Within ωB97M-V/SMD//B3LYP-D4, the aqueous cleavage of the Ti-N bond of Ti(OOH)(OH)2-NHTi(OH)3 (a cluster model of titanium nitride in peroxide) by HF2⁻ (3 additional explicit H₂O, etchant at 1 mol L⁻¹, path starting with binding of the new group at the metal center) (remark: this method missed its lab check; includes the metal's uptake of water; the metal may hold too few waters; forms with a further bridge, which can be much lower, were left out) is found to have an electronic energy of the reactant complex relative to the separated reactants of -97.9 kJ/mol, an electronic energy of the first transition state relative to the separated reactants (Ti-F forms) of -94.8 kJ/mol, an electronic energy of the intermediate relative to the separated reactants (with the bond whole and a new group other than water on the metal) of -133.8 kJ/mol and an electronic energy of the product complex relative to the separated reactants of -205.7 kJ/mol.
Within RPBE//rev-vdW-DF2, adsorbed Ru(PF3) on Al/Ru-terminated RuAl(110) (remark: the same calculation in rev-vdW-DF2 missed its lab check) is found to have a formation energy (against Ru(s), HF(g), PH3(g) and H2(g)) of -0.64 eV.
Within r2SCAN meta-GGA, an O atom (neighbours Ga at 1.85 Å (which has 4 O), Ga at 1.85 Å (3 O), In at 2.14 Å (6 O); 2.84 Å from the defect) at an O vacancy holding one H (charge 0; as H on metal; the missing O was bonded to 1 In, 1 Ga and 2 Zn; nearest metals Ga at 2.0 Å, Zn at 2.2 Å, In at 2.3 Å, Zn at 2.4 Å and In at 3.5 Å) in amorphous-phase InGaZnO4 (remark: not checked against measurements; a learned potential made the glass; it may ionize in a larger cell; this form is never the stable one in HSE06) is found to have an isotropic ¹⁷O hyperfine coupling of -57.1 MHz, a principal ¹⁷O hyperfine value (smallest in size) of -49.2 MHz, a principal ¹⁷O hyperfine value (middle in size) of -49.4 MHz and a principal ¹⁷O hyperfine value (largest in size) of -72.6 MHz.
Within optB88-vdW//rev-vdW-DF2, CH3CH(CH2)CH3 ligand loss, Al(CH3CH(CH2)CH3)3* → Al(CH3CH(CH2)CH3)2* + CH3CH(CH2)CH3*, on the Al/Sc-terminated Al3Sc(111) surface carrying 5.4 preadsorbed I atoms per nm² (periodic surface cell of 2.03 square nanometres) (remark: the same calculation in rev-vdW-DF2 missed its lab check on clean surfaces' barriers; the saddle has no imaginary mode on a rigid slab; it binds differently on the clean surface) is found to have an energy of the transition state less that on the clean surface, both relative to the gas of 1.29 eV.
antipolar orthorhombic (Pbca) HfO2 with Ho on 18.8% of the cation sites and compensating vacancies on 4.69% of the O sites (stress-free, one quasi-random Hf26Ho6O61 cell) was studied in r2SCAN+rVV10 (remark: not checked against measurements; a more distorted form of the stress-free antipolar phase is lower), where its shortest edge of the pseudocubic cell equals 5.070 Å, its middle edge of the pseudocubic cell equals 5.120 Å and its longest edge of the pseudocubic cell equals 5.242 Å.
Within HSE06-D3//r2SCAN+rVV10, Zr(NMe2)4 adsorbed on bare β-Si3N4(0001) (coverage 0.67 per nm², intact) (remark: not checked against measurements; partly dissociated, with a bond stretched by over 18%; the surface is metastable, as it has a lower form) is found to have an adsorption energy (negative if bound) of -9.22 eV.
Within r2SCAN-D4//rev-vdW-DF2, solid Zn(C12H28NP2Te2)2 (C12H28NP2Te2 has SMILES CC(C)P(=[Te])(N=P([Te-])(C(C)C)C(C)C)C(C)C) (P21/c molecular crystal with 4 formula units in the primitive unit cell) (remark: the same calculation in rev-vdW-DF2 missed its lab check on differences between like compounds) is found to have a static sublimation energy (no vibrations) of 197.5 kJ/mol, a sublimation enthalpy at 298 K (estimated as the static energy minus 2RT) of 192.6 kJ/mol and a D4 dispersion part of the static sublimation energy of 138.1 kJ/mol.
interstitial H in amorphous In-Sn-Zn oxide (In:Sn:Zn = 3:1:2) (145-atom sample no. 2) was studied in DD-PBE0 + transition-state theory with r2SCAN prefactors (remark: a learned potential made the glass; the activation energy is too high, to judge by measurements on In-Ga-Zn oxides), where its activation energy of the defect's diffusivity (charge +1, 100 to 400 °C) equals 0.96 eV and its log10 of the diffusivity's Arrhenius prefactor in cm²/s (charge +1, 100 to 400 °C) equals -2.2.
Within r2SCAN+rVV10 on r2SCAN geometries, (211) cleavage of scandium nitride (ScN) (Fm-3m) (both surfaces Sc–N terminated, initial interplanar distance 0.92 Å at the cleavage plane) (remark: not checked against measurements) is found to have a rigid work of separation (both faces together, unrelaxed) of 9.77 J/m² and a peak traction (in rigid separation, estimated at r2SCAN's peak opening) of 55.2 GPa.
the surface step AlH2(acac)* → AlH2* + acac* on the Ir(111) surface (acac: acetylacetonate) was studied in rev-vdW-DF2 (remark: this method missed its lab check; the barrier may be far too high, as the path may not begin at the reactant's lowest pose), where its energy of the transition state relative to the gas-phase reactant equals -1.45 eV.
a single Mn adatom at a square-microfacet (A-type) step on the Re(0001) surface was studied in DFT (PBEsol) (remark: functionals disagree on its spin), where its energy at the step's foot relative to the terrace equals -1.076 eV.
Within ωB97X-D3(BJ), the reactant adduct in the vapor-phase ligand-exchange step ReF6 + Al(CH3)2Cl → ReClF5 + Al(CH3)2F (S = 1/2) is found to have an entropy at 298 K and 1 bar relative to the separated reactants of -150.1 J/(mol K), a total Hirshfeld charge on the first reactant's atoms of 0.23 e and a net spin population on the first reactant's atoms of 1.00.
The Nb-In pair (Nb_{Hf}–In_{Hf}) in m-hafnium oxide (charge -1, spin 1/2, about C1 symmetry, nucleus: Nb with 7 O at 1.94 to 2.27 Å, part of the defect and with the most spin) was studied in DD-PBE0 on HSE06 geometries, where its net spin on the atom (in its Voronoi cell) equals 0.768 electrons.
SiHI2 adsorbed on a silicon-terminated TaSi2(10-12) slab precovered with 7.9 bromine atoms per nm² (periodic surface cell of 1.53 square nanometres) was studied in r2SCAN+rVV10//rev-vdW-DF2 (remark: the same calculation in rev-vdW-DF2 missed its lab check on clean surfaces; the surface itself rearranges; the layer has a lower arrangement that the search missed; may include a further rebuilding of the surface), where its formation energy (against HI(g), SiH4(g) and H2(g)) equals -1.02 eV.
Within HSE06 on r2SCAN geometries, an O atom (bonded to 3 In and 1 Ga at 1.90 to 2.26 Å) in amorphous ternary oxide containing indium and gallium in a mole ratio of 2 to 1 (quenched structure 6, no defects) (remark: such values missed their lab check; a learned potential made the glass) is found to have a quadrupole coupling C_Q of ¹⁷O of 2.01 MHz.
The Ti-P pair (Ti_{Hf}–P_{Si}) in hafnon (hafnium silicate) (charge 0, spin 1/2, about C2v symmetry, nucleus: P with 4 O at 1.52 to 1.56 Å, part of the defect, 3.22 Å from the atom with the most spin) was studied in PBEsol on HSE06 geometries, where its net spin on the atom (in its Voronoi cell) equals 0.002 electrons.
Ti migration by the vacancy mechanism in AuAl2 (Fm-3m) (on Al's site, paired with a vacancy of Al, rich limits set by the pure elements or spontaneous vacancies, ignoring other compounds) was studied in r2SCAN meta-GGA (remark: this method missed its lab check; diffusion in real samples may be far faster), where its activation energy of diffusion with equilibrium vacancies (Au-rich) equals 2.32 eV and its activation energy of diffusion with equilibrium vacancies (Al-rich) equals 3.05 eV.
The removal of one surface atom as C(g) on diamond(100)-(2×1), with one H on each dimer atom, after adsorbing 7.9 O per nm² (in-plane supercell area: 1.01 nm2) was studied in rev-vdW-DF2//r2SCAN+rVV10 (remark: not checked against measurements; an upper bound), where its removal energy (at the easiest site found, with any ligands taken from the surface) equals 10.14 eV.
Within r2SCAN+rVV10, a near-interface Ge dangling bond backed by three Ge, HfO2 on Ge(001) (0.7 Å into the Ge from interface 2, the lower (001) face of Ge against HfO2, total charge 0, reaction: among the atoms of Ge• + HCl, a step that breaks Ge-Ge, Hf-O and O-H and forms Ge-H and Hf-Cl) (remark: one path at one site in one model; a more direct path may be much lower; the start was held apart, and is no minimum; more than one step, with one saddle converged; not checked against measurements) is found to have a forward barrier of 1.91 eV.
The H-Cl pair (H_{i}–Cl_{O}) in cuprous oxide (Cu2O) (Pn-3m) (charge -2, atom: Cl with 5 Cu at 2.24 to 2.67 Å and 1 O at 2.82 Å, part of the defect) was studied in HSE06 ΔSCF on r2SCAN geometries (remark: such values missed their lab check, which had only other elements), where its core-level Cl 2p binding-energy shift (relative to Cl on O's site at charge +1) equals -4.93 eV.
an O vacancy with added N near the interface of amorphous ZrO2 on amorphous Al2O3 (0.1 Å into the amorphous Al2O3 from interface 1) was studied in HSE06 hybrid DFT (remark: one site in one model; includes a wider rearrangement of the stack; a lower structure may be missing; not checked against measurements), where its binding energy (positive if bound) relative to a free N atom (charge +2 before and after) equals 1.94 eV and its binding energy (positive if bound) relative to a free N atom (Fermi level at mid-gap of amorphous ZrO2) equals 3.34 eV.
Within r2SCAN meta-GGA, interstitial Pd in HfN (Fm-3m) (remark: not checked against measurements; it pushes an atom of N off its site) is found to have a solution energy (against bulk Pd) of 8.63 eV.
Within RPBE at r2SCAN's lattice, the Ge-Al pair (Ge_{La}–Al_{La}) in hexagonal lanthanum oxide (P-3m1) (charge -1, C1 but nearly Cs symmetry, local vibrational mode: the highest of 4, mainly a stretch of O-Al) (remark: its lab check passed, but had no case like this) is found to have a harmonic wavenumber of 694 cm-1.
Within DD-r2SCAN, the Ga-Bi pair (Ga_{Si}–Bi_{Si}) in diamond cubic silicon (energetically preferred configuration in each charge state) is found to have a lowest principal value of the elastic dipole (positive if it expands the crystal) (charge 0) of 10.7 eV, a middle principal value of the elastic dipole (positive if it expands the crystal) (charge 0) of 11.0 eV and a highest principal value of the elastic dipole (positive if it expands the crystal) (charge 0) of 11.0 eV.